Formula; Space group; Case; Functional; Remark; Result
monoclinic HfO2; P21/c; Ti on Hf's site next to interstitial O, charge -1, spin 1/2, about C1 symmetry, nucleus: O with 3 Hf at 2.05 to 2.10 Å, 4.43 Å from the atom with the most spin; DD-PBE0 on HSE06 geometries; this charge is never the stable one; "¹⁷O isotropic hyperfine coupling constant -5.13 MHz; axial component of the ¹⁷O hyperfine tensor, (A∥ − A_iso)/2 -3.17 MHz; net unpaired spin inside the atomic Voronoi polyhedron 0.018 electrons"
α-Al2O3; R-3c; C on Al's site next to Hf on Al's site, charge +1, spin 1/2, about C3 symmetry, nucleus: O with 2 Al at 1.77 to 1.80 Å and 1 Hf at 1.99 Å, 2.65 Å from the atom with the most spin, mean of 3 alike; DD-PBE0 on HSE06 geometries; this charge is never the stable one; "¹⁷O isotropic hyperfine coupling constant -6.98 MHz; axial component of the ¹⁷O hyperfine tensor, (A∥ − A_iso)/2 -3.02 MHz; ¹⁷O C_Q -2.99 MHz; net unpaired spin inside the atomic Voronoi polyhedron 0.019 electrons"
monoclinic zirconia; P21/c; Sr dopant on a Zr site, charge -1, spin 1/2, about C1 symmetry, nucleus: O with 2 Zr at 2.04 to 2.11 Å, 1 O at 2.09 Å and 1 Sr at 2.38 Å, with the most spin; PBEsol on HSE06 geometries; this charge is never the stable one; "¹⁷O isotropic hyperfine coupling constant -36.1 MHz; axial component of the ¹⁷O hyperfine tensor, (A∥ − A_iso)/2 -75.6 MHz; ¹⁷O C_Q -7.26 MHz; net unpaired spin inside the atomic Voronoi polyhedron 0.482 electrons"